First-principles data

In2TeSe, sheet by r2SCAN meta-GGA (remark: doubtful) => ionization potential 5.67 eV
La$_2$GeBr$_2$, two-dimensional structure by DFT-LDA => ionization potential 4.82 eV
Ge2SbAlS5, free-standing 2D crystal, +1.6% biaxial strain in its plane by RPBE (remark: doubtful) => ionization potential 4.90 eV
MoSSe, two-dimensional structure by HSE06 hybrid DFT (remark: doubtful) => ionization potential 6.42 eV
LuLaGeI$_2$, two-dimensional structure by DFT (PBEsol) (remark: doubtful) => ionization potential 4.56 eV
Ga$_4$Te$_2$SeS, two-dimensional structure by DFT (PBEsol) (remark: doubtful) => ionization potential 4.95 eV
SbNbC2, sheet, on the lattice of SbVC2 by rev-vdW-DF2 (remark: doubtful) => ionization potential 6.31 eV
HgBr$_2$, two-dimensional structure by TPSS => ionization potential 7.16 eV
Pt$_3$SnS$_2$Se$_6$, two-dimensional structure, uniaxially strained by -1.6% along a shortest lattice vector by DFT (PBE) => ionization potential 5.33 eV
GaS, sheet, +0.8% uniaxial strain along a shortest lattice vector by PW91 => ionization potential 6.27 eV
Ge4NH4I, sheet by HSE06@PBE (remark: doubtful) => ionization potential 5.05 eV
Sb2Te3, sheet, +1% biaxial strain in its plane by PBE+D3(BJ) => ionization potential 4.98 eV
Sn3S2Se4, sheet, +0.8% biaxial strain in its plane by PBEsol+SOC (remark: doubtful) => ionization potential 6.00 eV
In$_2$S$_3$, two-dimensional structure by DFT-LDA => ionization potential 6.90 eV
Hf2SnS5Se, sheet by DFT (PBEsol) => ionization potential 6.29 eV
Sc2PCl2I, sheet by DFT (PBEsol) => ionization potential 4.69 eV
ScAsSe$_2$Te, two-dimensional structure, at the lattice parameters of ScSbSe$_2$Te by HSEsol (remark: doubtful) => ionization potential 5.25 eV
GaTe, two-dimensional structure, isotropic in-plane strain of +0.8% by DFT-LDA => ionization potential 5.43 eV
GaIn$_3$Te$_4$, two-dimensional structure by HSE06 hybrid DFT => ionization potential 5.79 eV
GaBCO, two-dimensional structure by HSE06 hybrid DFT (remark: doubtful) => ionization potential 6.89 eV
Bi$_2$Se$_3$, two-dimensional structure by DFT (PBEsol) => ionization potential 5.91 eV
BiSc$_2$SbSe$_4$Te$_2$, two-dimensional structure, isotropic in-plane strain of +2% by r2SCAN meta-GGA (remark: doubtful) => ionization potential 4.86 eV
PtSe$_2$, two-dimensional structure by DFT (PBE) => ionization potential 5.73 eV
MoSeTe, sheet by DFT (PBEsol) (remark: doubtful) => ionization potential 4.85 eV